r2SCAN predicts that CoMn3LuB in P6/mmm, No. 191 has an E_form of -0.18 eV/atom.
PBE gives BiLaSe3 in Pnma, No. 62 an E_form of -1.18 eV/atom.
r2SCAN+rVV10 predicts that Rb2NiI6 in Fm-3m has an E_form of -0.83 eV/atom.
PBE gives CoWSi in Cmcm, No. 63 an E_form of -0.41 eV/atom.